Computed values

A surface Si atom (bonded to 3 Si, and to S of the adsorbate; 0.5 Å below the adsorbate-free surface's top heavy atom) beside intact adsorbed MeSH on bare Si(100) p(2×2) surface with tilted dimers (surface coverage 0.85 nm⁻²) was studied in HSE06 ΔSCF on r2SCAN+rVV10 geometries (remark: its lab check passed, but had no case like this; at best metastable, as a reacted form is lower), where its binding energy Eb of the silicon 2p3/2 level with respect to the vacuum level of the surface without adsorbates (calibrated to one measured line) equals 104.96 eV and its Si 2p3/2 relative binding energy (substrate line set to zero) equals 0.67 eV.